First-principles data

Formula; Space group; Case; Functional; Remark; Result
Ba2ScGaS5; Cmc21; -; r2SCAN+rVV10 and r2SCAN; -; "C44 19.7 GPa; C55 41.1 GPa; C66 33.0 GPa"
Zr2Ni2GaBi intermetallic; I-42d, tetragonal; -; r2SCAN; -; "Zr-projected mean phonon frequency 173 cm⁻¹; Ni-projected mean phonon frequency 197 cm⁻¹; Ga-projected mean phonon frequency 163 cm⁻¹; Bi-projected mean phonon frequency 115 cm⁻¹"
GaBF4; Pnma, orthorhombic; holes; r2SCAN + spin-orbit coupling; The holes are so heavy that they may hop rather than move in bands, which the calculation assumes; "Seebeck coefficient at 600 K and a carrier concentration of 1e+18 cm⁻³ 837 μV/K; Seebeck coefficient at 600 K and a carrier concentration of 1e+19 cm⁻³ 639 μV/K; Seebeck coefficient at 600 K and a carrier concentration of 1e+20 cm⁻³ 440 μV/K; Seebeck coefficient at 600 K and a carrier concentration of 1e+21 cm⁻³ 243 μV/K"
Cu2GaAlTe4; I-4; -; HSE06 + spin-orbit coupling; -; "a-axis Seebeck coefficient αa (undoped, T = 900 K) -138 μV/K; Sc (undoped, 900 K) -9 μV/K"